Computed values

crystal	space group	case	method	remark	trajectory's peak potential energy above that of the defect-free crystal [eV]
SiGe	F-43m	recoiling Si atom, bonded to 4 Ge, 144-atom cell at 0 K, kicked along [-1 -0.72 0.65], 11° from pointing at a bonded neighbour, on a line that passes 0.5 Å from the Ge atom 2.4 Å ahead, one trajectory after a recoil of 20.6 eV	DFT-r2SCAN	not checked against measurements	16.42
Si	Fd-3m	Si primary knock-on atom (PKA), bonded to 4 Si, 144-atom cell at 0 K, kicked about 3° off [-3-1-1], 57° from pointing at a bonded neighbour, on a line that passes 0.2 Å from the Si atom 4.5 Å ahead, one trajectory after a recoil of 22.6 eV	HSE06 on r2SCAN geometries	not checked against measurements	18.55